Simulation summary

HSEsol run on Cs4AgSb2Cl12 (space group P4/mmm) finished: volume = 30.1 Å³/atom
r2SCAN run on Nb3Mn2FeC (space group Fd-3m) finished: volume = 13.8 Å³/atom